compound & space group & case & theory & remark & result \\
\hline
rutile tin dioxide & P42/mnm, #136 & vacancy-Zr pair (V_Sn–Zr_Sn), in the lowest form on its migration path & DFT-HSE06 & not checked against measurements & defect relaxation volume in charge state -4 at EF = E_VBM 15.5 Å3; relaxation volume at charge -4, Fermi level at the bottom of the conduction band -19.8 Å3 \\
trinickel silicide & Pm-3m, #221 & Li diffusing by the vacancy mechanism, on Ni's site, paired with a vacancy of Ni, rich limits set by the pure elements or spontaneous vacancies, ignoring other compounds & DFT-r2SCAN & this method missed its lab check; an upper bound; diffusion in real samples may be far faster & Ea for diffusion, equilibrium cv, Ni-rich 2.59 eV; Ea for diffusion, equilibrium cv, Si-rich 2.01 eV \\
hydroxylated β-Ga2O3(010), with 5.8 terminal OH and 5.8 bridging OH per nm² & - & C atom (in C4H10Ga; bonded to 2 H, C and Ga; C-C 1.54 Å, C-Ga 1.97 Å) of the adsorbed product of the step O-H* + GaEt3 → O-GaEt2* + C2H6, coverage 0.73 per nm² & PBEsol ΔSCF on r2SCAN+rVV10 geometries & its lab check passed, but had no case like this; the product may have lower forms & C 1s binding energy (referenced to the vacuum level of the adsorbate-free surface, calibrated to one measured line) 288.52 eV \\
H diffusion along the Σ17 (410)[001] symmetric tilt grain boundary in fcc Cu & - & - & DFT-PBEsol & the same calculation in r2SCAN missed its lab check & Em of interstitial H along [001] 0.20 eV; Em of interstitial H along [1-40] 0.57 eV \\
first transition state in the aqueous cleavage of the Si-O bond of Si(OH)3-OSO2OH (a cluster model of SiO2 in sulfuric acid) by H3PO4 with H3O⁺ & - & 3 further explicit waters, etchant at 1 mol/L, its parts already together, associative path; at this point: Si-O forms and H transfer & ωB97M-V/SMD//B3LYP-D4 & - & WBI(Si–O_leaving) 0.64; IAO charge on the central Si atom 1.92 e; IAO-derived partial atomic charge on the O being displaced -0.95 e; Wiberg bond index of the forming Si–O bond 0.20 \\
0.25 ML O(hcp)/Ru(0001)-(2×2) & - & intact adsorbed Co(CO)3(NO), coverage 0.99 per nm² & r2SCAN on r2SCAN+rVV10 geometries & - & surface work function in the presence of the adsorbate 5.39 eV \\
wurtzite ZnO & P63mc & N on O's site next to Na on Zn's site, in its lowest form at each charge & DD-r2SCAN & its two charges lie on unlike sites or axes; not checked against measurements & transition level (−/2+) above Ev 1.36 eV; pressure coefficient of the energy separation from the VBM up to the (+2/-1) level -38 meV/GPa; shift per unit pressure of the (+2/-1) trap depth measured from the conduction band edge, EC − ET 53 meV/GPa \\
a-InGaZnO (In:Ga:Zn = 1:4:1) & - & Ga atom (bonded to 4 O; 3.05 Å from the defect) at an O vacancy with one H 2.5 Å away (charge +1; as H on metal; the missing O was bonded to 3 Ga; the metals nearest to the vacant site are Ga at 1.8 Å, Ga at 2.2 Å, Ga at 2.3 Å, Zn at 2.8 Å and Ga at 3.1 Å) & HSE06 on r2SCAN geometries & such values missed their lab check; a learned potential made the glass & ⁷¹Ga quadrupole coupling constant (C_Q) -14.7 MHz \\